First-principles data

According to r2SCAN on r2SCAN+rVV10 geometries, the adsorbed product of the step O-Hf(NMe2)3* + H2O → O-Hf(NMe2)2(OH)* + HNMe2 (earlier: Hf(NMe2)4 binds at O-H and loses NMe2 as HNMe2) on amorphous HfO₂ with 6.7 OH groups/nm² (at a coverage of 0.84/nm²) (remark: one small patch, and a learned potential made the glass; the product may have lower forms) has a vacuum-level shift upon adsorption (vs. the adsorbate-free surface) of -0.10 eV.